{"formula": "YZn₁₁Si", "sg": "C2/m", "xc": "r²SCAN", "unscreened Drude plasma energy [eV]": 5.26, "smallest principal Drude plasma energy ħω_p [eV]": 4.64, "lowest bulk plasmon energy [eV]": 13.25, "plasmonic quality factor −ε_1/ε_2 at 633 nm": 0.25, "percentage of solar radiation absorbed by an opaque slab [%]": 30, "daylight transmission at 10 nm thickness [%]": 9}
{"formula": "InHf₄S₈", "sg": "R-3m", "xc": "r²SCAN+rVV10", "unscreened Drude plasma energy [eV]": 2.12, "smallest principal Drude plasma energy ħω_p [eV]": 0.52, "lowest bulk plasmon energy [eV]": 1.00, "transparency window width above the plasmon energy [eV]": 0.97, "percentage of solar radiation absorbed by an opaque slab [%]": 72, "daylight transmission at 10 nm thickness [%]": 70}
{"formula": "GdCuSi", "sg": "P63/mmc", "xc": "r²SCAN", "unscreened Drude plasma energy [eV]": 3.31, "smallest principal Drude plasma energy ħω_p [eV]": 2.42, "lowest bulk plasmon energy [eV]": 14.97, "plasmonic quality factor −ε_1/ε_2 at 633 nm": 0.49, "percentage of solar radiation absorbed by an opaque slab [%]": 48, "daylight transmission at 10 nm thickness [%]": 48}
{"formula": "Pd₉CuSn₂", "sg": "P4/mmm", "xc": "r²SCAN", "unscreened Drude plasma energy [eV]": 3.73, "plasmonic quality factor −ε_1/ε_2 at 633 nm": 0.47, "percentage of solar radiation absorbed by an opaque slab [%]": 35, "daylight transmission at 10 nm thickness [%]": 22, "bandwidth of hyperbolic dispersion [eV]": 0.00, "mean interband ε″ (800–2500 nm)": 43}
{"formula": "Ba₂Pt₆GaAl", "sg": "R-3m", "xc": "r²SCAN", "unscreened Drude plasma energy [eV]": 2.34, "smallest principal Drude plasma energy ħω_p [eV]": 1.07, "lowest bulk plasmon energy [eV]": 10.36, "percentage of solar radiation absorbed by an opaque slab [%]": 44, "daylight transmission at 10 nm thickness [%]": 28, "bandwidth of hyperbolic dispersion [eV]": 0.00}
{"formula": "WMo2", "sg": "P-3m1", "xc": "r²SCAN", "unscreened Drude plasma energy [eV]": 8.04, "smallest principal Drude plasma energy ħω_p [eV]": 7.98, "lowest bulk plasmon energy [eV]": 10.97, "percentage of solar radiation absorbed by an opaque slab [%]": 35, "daylight transmission at 10 nm thickness [%]": 15, "bandwidth of hyperbolic dispersion [eV]": 0.00}
{"formula": "Ba3In2Si4", "sg": "C2/m", "xc": "r²SCAN", "unscreened Drude plasma energy [eV]": 1.71, "smallest principal Drude plasma energy ħω_p [eV]": 1.15, "lowest bulk plasmon energy [eV]": 11.31, "percentage of solar radiation absorbed by an opaque slab [%]": 54, "daylight transmission at 10 nm thickness [%]": 25, "bandwidth of hyperbolic dispersion [eV]": 0.00}
{"formula": "Sc₃Cu₂Zn", "sg": "P-3m1", "xc": "r²SCAN", "unscreened Drude plasma energy [eV]": 4.44, "smallest principal Drude plasma energy ħω_p [eV]": 4.21, "lowest bulk plasmon energy [eV]": 13.16, "plasmonic quality factor −ε_1/ε_2 at 633 nm": 0.09, "percentage of solar radiation absorbed by an opaque slab [%]": 44, "daylight transmission at 10 nm thickness [%]": 45}